binary-encounter-Bethe (BEB) theory on Hartree-Fock orbitals with an ωB97M-V threshold run on gaseous IrH, name: iridium monohydride (remark: not checked against measurements) finished: total electron impact ionisation cross-section at 10 eV = 0.218 Å²
binary-encounter-Bethe (BEB) theory on G0W0 levels//ωB97X-D3(BJ) run on gaseous Pd(allyl)(NH2), name: (allyl)(amido)palladium (remark: not checked against measurements) finished: total electron impact ionisation cross-section at 10 eV = 0.671 Å², total electron impact ionisation cross-section at 12 eV = 1.88 Å², total electron impact ionisation cross-section at 15 eV = 4.02 Å², total electron impact ionisation cross-section at 20 eV = 7.82 Å², total electron impact ionisation cross-section at 30 eV = 13.1 Å², total electron impact ionisation cross-section at 50 eV = 17.3 Å²
binary-encounter-Bethe (BEB) theory on G0W0 levels//ωB97X-D3(BJ) run on gaseous Pd(OH)(dmap), name: (1-dimethylamino-2-propoxo)(hydroxo)palladium (remark: not checked against measurements) finished: total electron impact ionisation cross-section at 10 eV = 0.529 Å², total electron impact ionisation cross-section at 12 eV = 1.75 Å², total electron impact ionisation cross-section at 15 eV = 4.45 Å², total electron impact ionisation cross-section at 20 eV = 10.1 Å², total electron impact ionisation cross-section at 30 eV = 18.5 Å², total electron impact ionisation cross-section at 50 eV = 25.7 Å²
binary-encounter-Bethe (BEB) theory on G0W0 levels//ωB97X-D3(BJ) run on gaseous Zn(OH)(acac), name: (acetylacetonato)(hydroxo)zinc (remark: not checked against measurements) finished: total electron impact ionisation cross-section at 10 eV = 0.0982 Å², total electron impact ionisation cross-section at 12 eV = 0.678 Å², total electron impact ionisation cross-section at 15 eV = 2.12 Å², total electron impact ionisation cross-section at 20 eV = 5.73 Å², total electron impact ionisation cross-section at 30 eV = 11.5 Å², total electron impact ionisation cross-section at 50 eV = 17.1 Å²
binary-encounter-Bethe (BEB) theory on G0W0 levels//ωB97X-D3(BJ) run on gaseous HfCpH3, name: (cyclopentadienyl)trihydridohafnium (remark: not checked against measurements) finished: total electron impact ionisation cross-section at 10 eV = 0.0290 Å², total electron impact ionisation cross-section at 12 eV = 1.39 Å², total electron impact ionisation cross-section at 15 eV = 3.77 Å², total electron impact ionisation cross-section at 20 eV = 7.86 Å², total electron impact ionisation cross-section at 30 eV = 13.3 Å², total electron impact ionisation cross-section at 50 eV = 17.2 Å²